PET-MAD-S 1.6 (machine-learned potential) predicts that AlGa₅PSb₅ in Cm, #8 has an E_f of -0.25 eV/atom.

PBEsol predicts that the (11-20) surface plane of NiAs-type IrSn (6.1 Å thick layer) (remark: doubtful: it includes the strain energy of another functional's geometry) has a γ_surf of 1.63 J/m².

PBE+D3(BJ) predicts that PdTa2S4TeSe in Cm has a volume per atom of 20.3 A^3/atom.

LDA predicts that a sheet of Bi2Te3-type In2Te3 in R-3m (1 layer) has a WF of 5.49 eV.